Computed values

C9H10Br2O (space group P-1) by r2SCAN+rVV10 => elastic modulus c11 19.1 GPa, elastic modulus c12 10.6 GPa, elastic modulus c13 5.4 GPa, elastic modulus c22 29.3 GPa, elastic modulus c23 9.4 GPa, elastic modulus c33 25.3 GPa
HfZrC (space group C2/m) by DFT-r2SCAN => elastic modulus c44 116 GPa, elastic modulus c55 51.6 GPa, elastic modulus c66 27.8 GPa, elastic modulus c15 12.3 GPa, elastic modulus c25 25.1 GPa, elastic modulus c35 -52.0 GPa
K2AuAsS4 (space group P21/m) by r2SCAN+rVV10 => elastic modulus c11 34.5 GPa, elastic modulus c12 6.8 GPa, elastic modulus c13 14.4 GPa, elastic modulus c22 52.2 GPa, elastic modulus c23 10.2 GPa, elastic modulus c33 52.4 GPa
C30H22Co2N4O10 (space group P-1) by r2SCAN+rVV10 => elastic modulus c24 -2.9 GPa, elastic modulus c25 7.3 GPa, elastic modulus c26 -9.2 GPa, elastic modulus c34 -10.9 GPa, elastic modulus c35 27.5 GPa, elastic modulus c36 -26.5 GPa